Simulation summary

Within DFT-r2SCAN, rock salt indium nitride (No. 225) is found to have an E_f of 0.07 eV atom⁻¹. When InN (P63mc) is measured, the formation enthalpy is -4.8 kcal/mol (298 K).

Within optB86b-vdW, trigonal H2Sr2Te (No. 164) is found to have an E_f of -1.03 eV atom⁻¹.

Within DFT-r2SCAN, rhombohedral Rh3SbSr2 (No. 166) is found to have an E_f of -0.58 eV atom⁻¹.

α-cadmium sulfate was studied in r2SCAN+rVV10, where its E_f equals -1.58 eV atom⁻¹. In experiments on CdSO4 (Pmn21), the formation enthalpy is -933.5 kJ/mol (298 K).

Within DFT-r2SCAN, cubic Mg2RuSn (No. 225) is found to have an E_f of 0.08 eV atom⁻¹.

Within r2SCAN+U, Ba2MgCoCr2F14 (C2/c) is found to have an E_f of -3.44 eV atom⁻¹.

Within HSEsol, CdCN2 (R-3m) is found to have an E_f of 0.06 eV atom⁻¹.

rhombohedral KO3Pd2 (No. 166) was studied in DFT-r2SCAN, where its E_f equals -0.92 eV atom⁻¹.

triclinic ordered Sb2Se2.625S0.375 (No. 2) was studied in HSE06+D3, where its E_f equals -0.28 eV atom⁻¹.

Within DFT-r2SCAN, orthorhombic Fe5Ga7Nd (No. 44) is found to have an E_f of -0.26 eV atom⁻¹.

trigonal BaCoO6Te (No. 149) was studied in r2SCAN+U, where its E_f equals -1.70 eV atom⁻¹.

LiInS2 (Pna21) was studied in r2SCAN+rVV10, where its E_f equals -1.13 eV atom⁻¹.

Within DFT-r2SCAN, Ti3Co2Ga3 (P4/mmm) is found to have an E_f of -0.45 eV atom⁻¹.

Within DFT-HSE06, orthorhombic AlNOZn (No. 29) is found to have an E_f of -1.57 eV atom⁻¹.

orthorhombic CsNb2S4 (No. 58) was studied in r2SCAN+rVV10, where its E_f equals -1.43 eV atom⁻¹.

Cu2BeSnSe4 (I-4) was studied in r2SCAN+rVV10, where its E_f equals -0.48 eV atom⁻¹.

Within DFT-r2SCAN, HgThV2O8 (I-4m2) is found to have an E_f of -2.61 eV atom⁻¹.

KYCu2P2 (P-3m1) was studied in r2SCAN+rVV10, where its E_f equals -0.86 eV atom⁻¹.

rhombohedral C4HfTa3 (No. 166) was studied in DFT-r2SCAN, where its E_f equals -0.81 eV atom⁻¹.

monoclinic Ni3Te4 (No. 12) was studied in DFT-r2SCAN, where its E_f equals -0.19 eV atom⁻¹.

Within r2SCAN+rVV10, α-AgSbS2 (C2/c) is found to have an E_f of -0.26 eV atom⁻¹. In the lab, AgSbS2 (phase not stated) shows a formation enthalpy of -103 kJ/mol (298 K, EMF).

monoclinic AgAl3As2Te2 (No. 8) was studied in DFT-r2SCAN, where its E_f equals -0.45 eV atom⁻¹.

cubic ordered SrSe0.25S0.75 (No. 221) was studied in DFT-HSE06, where its E_f equals -2.30 eV atom⁻¹.

antifluorite magnesium germanide was studied in r2SCAN+rVV10, where its E_f equals -0.35 eV atom⁻¹. Measurements on it find a formation enthalpy of -115 kJ/mol.